ordered Sr0.5Ca0.5TiO3 (space group I-42m) by PBE -> calculated energy gap 2.38 eV
aluminum trifluoride (space group Pm-3m), biaxially strained by +1% in the (001) plane by PBEsol -> calculated energy gap 7.46 eV [experiment: unstrained AlF3 (R-3c): band gap 11.0 eV (approximate value)]
intermetallic PtAuIn4 (space group R-3m), (0001) biaxial strain, ε_∥ = +2.25%, ε_⊥ = 0 by PBEsol -> calculated energy gap 0.00 eV
ordered Hf0.25Zr0.5Ti0.25O2 (space group I-42m), under uniaxial strain of +3% in the [100] direction by PBE0 -> calculated energy gap 5.78 eV
ordered In0.75Ga0.25Te0.5S0.5 (space group P3m1), biaxially strained by -0.75% in the (0001) plane by PBE0@PBE -> calculated energy gap 1.80 eV
intermetallic Ta5NbRu6 (space group C2/m) by PBEsol -> calculated energy gap 0.00 eV
cubic perovskite barium titanium oxide by HSE03 -> calculated energy gap 2.88 eV [experiment: band gap 3.41 eV (thermal gap from high-temperature equilibrium conductivity (above 600 C), conductivity minimum vs PO2)]
In6P5As (space group Pm), +2% biaxial strain in the (001) plane by HSE06 -> calculated energy gap 1.00 eV